Calculated properties

Compound  System  Theory  Remark  ¹⁷O quadrupole coupling C_Q (eQV_zz/h) [MHz]
amorphous InGaZnO4  O atom (bonded to 4 In; 3.50 Å from the defect) at an O vacancy (charge +2; the missing O was bonded to 1 In and 2 Zn; nearest metals In at 2.2 Å, Zn at 2.4 Å, Zn at 2.5 Å, Ga at 2.7 Å and Ga at 2.8 Å)  HSE06 on r²SCAN geometries  such values missed their lab check; a learned potential made the glass  4.02